Crystal	Symmetry	System	Theory	Remark	Result
amorphous In-Zn-O with In:Zn = 5:1	-	Zn atom (bonded to 4 O; 3.81 Å from the defect) at an O vacancy (charge +2; the missing O was bonded to 4 In; nearest metals In at 2.4 Å, In at 2.4 Å, In at 2.5 Å, In at 2.6 Å and Zn at 3.7 Å)	LAK on r²SCAN geometries	such values missed their lab check; a learned potential made the glass	⁶⁷Zn quadrupole coupling C_Q (eQV_zz/h) 20.5 MHz
Co(0001) (clean surface)	-	Cl atom (bonded to 3 Co of the surface) of the adsorbed product of the step WCl5 → WCl4* + Cl*, surface coverage 1.19 nm⁻²	PBEsol ΔSCF on r²SCAN+rVV10 geometries	its lab check passed, but had no case like this; the program warned about the relaxation's electronic state; the product may have lower forms	Cl 2p3/2 binding energy (referenced to the Fermi level, calibrated to one measured line) 198.66 eV
amorphous In-Ga oxide (In:Ga = 1:5)	-	O atom (bonded to 3 Ga; 3.31 Å from the defect) at an O vacancy with one H 4.1 Å away (charge +1; as H on metal; the missing O was bonded to 3 Ga; the metals nearest to the vacant site are Ga at 2.2 Å, Ga at 2.6 Å, Ga at 2.9 Å, Ga at 3.1 Å and Ga at 3.1 Å)	LAK on r²SCAN geometries	such values missed their lab check; a learned potential made the glass	¹⁷O QCC (C_Q) 4.83 MHz
Ga substituted at the Ta position in non-crystalline TaC	-	arithmetic mean over sites	r²SCAN	not checked against measurements; a learned potential made the glass; some hops differ from the host atom's; some hops don't start from their lowest state; sites were chosen for an easy hop of the host's atom	binding energy to a neighboring Ta vacancy (positive = attractive) 0.71 eV
monoclinic zirconia	P2_1/c	Cr_Zr defect, charge -1, spin 3/2, about C1 symmetry, nucleus: O with 1 Cr at 2.09 Å and 3 Zr at 2.15 to 2.26 Å, 2.09 Å from the atom with the most spin	r²SCAN on HSE06 geometries	-	electric quadrupole interaction constant eQV_zz/h of O-17 -1.91 MHz; integrated spin magnetization in the atom's Voronoi volume 0.010 electrons
hydroxylated (101) face of α-cristobalite SiO2 with 4.9 OH nm⁻² present as single silanols	-	band of the O-H stretch of hydrogen-bonded OH bonded to Si (one mode per cell) at the reacting site before the step Hf-O-H* + Zr(NMe2)4 → Hf-O-Zr(NMe2)3* + HNMe2 (earlier: HfCl4 binds at O-H and loses Cl as HCl, then H2O replaces the grafted group's Cl with OH, releasing HCl (three times)), cell area 1.6 nm²	rev-vdW-DF2	not checked against measurements	absolute IR intensity A per cell (E-field perpendicular to the surface) 240 km/mol
3C-SiC	F-43m	Al on Si's site next to a vacancy of C, in its lowest form at each charge	r²SCAN	not checked against measurements	(+/0) thermodynamic transition level above the valence band edge 1.65 eV; dε(+1/0)/dP, referenced to the VBM -2 meV/GPa; pressure coefficient of the (+1/0) transition level relative to the conduction band, as depth below the CBM -1 meV/GPa
diamond cubic Si	Fd-3m	Br on Si's site, charge +2, 1 unpaired electron, no free-carrier scattering	HSE06 (partly with r²SCAN force constants) + T-matrix and Boltzmann transport	the same calculation in r2SCAN missed its lab check on dopants that give free carriers; leaves out scattering by the defect's spin or reorientation; rough, as it's largely extrapolated to long waves; from a small supercell, whose images affect the defect strongly; rough, as an atom is too loosely held to be harmonic	phononic thermal conductivity at 300 K with 1 × 10²¹ defects per cubic centimetre 18.3 W m-1 K-1
a-In–Ga–Zn–O with cation ratio In:Ga:Zn = 5:1:6	-	O atom (bonded to 1 In and 3 Zn; 3.18 Å from the defect) at an O vacancy with one H 2.5 Å away (charge -1; as H on metal; the missing O was bonded to 3 In; the metals nearest to the vacant site are In at 1.9 Å, In at 2.2 Å, In at 2.4 Å, In at 2.5 Å and Ga at 3.6 Å)	r²SCAN	such values missed their lab check; a learned potential made the glass; it may ionize in a larger cell; metals trap two of the electrons, and in HSE06 such forms are almost never as stable as charge +1; includes a lasting rearrangement of the glass	¹⁷O QCC (C_Q) -1.17 MHz; quadrupolar asymmetry 0.87
cobalt disilicide	Fm-3m	K_Si defect	RPBE on r²SCAN geometries	not checked against measurements	K impurity formation energy, referenced to bulk K and bulk Si 5.98 eV
freestanding Hf0.5Zr0.5O2 membrane with (011) faces and 8 cation layers, derived from the polar oIII polymorph (Pca2_1)	-	polar c axis, alternating Hf/Zr planes, 1 × (F⁻ added to the positive face, O → F on the negative face) per 37 Å² surface cell	one-shot HSE06 on r²SCAN+rVV10 orbitals and geometries	not checked against measurements; the bare film is only metastable	energy change relative to the clean slab per surface charge pair added, with HF uptake and H2O release (negative if favourable) -3.645 eV; IE shift vs. bare film (from bulk E_v, avg. of both faces) 1.36 eV
ZB AlN containing 4.17% gallium and 4.17% lutetium (cation basis)	-	relaxed lattice parameters and positions (zero stress), one Al44Ga2Lu2N48 SQS, no configurational averaging	r²SCAN+rVV10	-	ECN of Al 4.0; average bond length l_av of Al 1.895 Å; ECN of Lu 4.0; average bond length l_av of Lu 2.126 Å; ECN of Ga 4.0; average bond length l_av of Ga 1.950 Å
gaseous AlH(vinyl)	-	name: hydrido(vinyl)aluminium	binary-encounter-Bethe (BEB) theory on G0W0 levels//ωB97X-D3(BJ)	not checked against measurements	total electron impact ionisation cross-section at 8 eV 0.0420 Å²; total electron impact ionisation cross-section at 10 eV 0.436 Å²; total electron impact ionisation cross-section at 12 eV 1.14 Å²; total electron impact ionisation cross-section at 15 eV 2.52 Å²; total electron impact ionisation cross-section at 20 eV 4.77 Å²; total electron impact ionisation cross-section at 30 eV 7.57 Å²
a-InGaZnO4 terminated by OH at an areal density of 6.9 nm⁻²	-	band of the O-H stretch of OH bonded to two Ga (one mode per cell) at the reacting site after the step O-GaMe2* + H2O → O-GaMe(OH)* + CH4 (earlier: GaMe3 binds at O-H and loses Me as CH4), cell area 1.2 nm²	rev-vdW-DF2	one small patch, and a learned potential made the glass; the product may have lower forms	average bond length for the stretching mode 0.972 Å
F-43m InAs containing 2.8×10²⁰ cm⁻³ of Y_In defects (1.56% of In sites)	-	periodically repeated neutral impurity, at the pure host's r2SCAN+rVV10 lattice constants, SOC not included	r²SCAN	not checked against measurements	ratio of free-carrier concentration in the host bands to dopant concentration 0.00
aqueous cleavage of the Si-O bond of Si(OH)2F-OH by F⁻ with NH4⁺	-	associative route in 1 M pre-associated etchant with 3 extra explicit solvent waters	ωB97M-V/C-PCM//B3LYP-D4	this method missed its lab check	ΔG(separated reactants → reactant complex) at 25 °C -1.4 kJ/mol; ΔG‡(TS1) vs. separated reactants (Si–F formation, 25 °C) 21.0 kJ/mol; ΔG for forming the first intermediate, an adduct, from the separate reactants at 25 °C -5.2 kJ/mol; Gibbs energy of the third activated complex (breaking of the Si-O bond and transfer of H) minus that of the separated reactants at 25 °C 40.9 kJ/mol; ΔG of the product complex vs. separated reactants (25 °C) 9.8 kJ/mol